Computed values

Ba10Br4IN5 (R-3m) by r²SCAN+rVV10 => E_form -1.5 eV/atom
Y2TeI4 (P21/m) by r²SCAN+D4 => cell volume per atom 39 Å3/atom
H5MgRh2 (P4/mmm) by r2SCAN => magnetic moment per atom 0.0 μ_B/atom
AsCuKNa (Pmma) by r2SCAN => magnetic moment per atom 0.0 μ_B/atom
Ruddlesden–Popper Sr3Ti2O7 (I4/mmm) by r2SCAN => E_form -3.4 eV/atom
B2Ir5Mg2P (P4/mbm) by PBE => magnetic moment per atom 0.0 μ_B/atom
CuCr2S4 (Cmmm) by PBE => mass density 4.24 g/cm^3, energy above the convex hull of competing phases 301 meV/atom, cohesive energy Ec 3.77 eV/atom, density of states at the Fermi level 0.43 per eV per atom
Co16Si7Ti6 (R-3m) by r2SCAN => cell volume per atom 12 Å3/atom
ordered Cd0.75Zn0.25S (P-4m2) by r2SCAN => cell volume per atom 24 Å3/atom
Br2NV (Imm2) by r²SCAN+rVV10 => mass density 4.37 g/cm^3, energy above the convex hull of competing phases 369 meV/atom, cohesive energy Ec 3.83 eV/atom
TlAg3O3 (P21/c) by r2SCAN => magnetic moment per atom 0.0 μ_B/atom
As6Ca4Rh7 (Im-3m) by PBE => E_form -0.8 eV/atom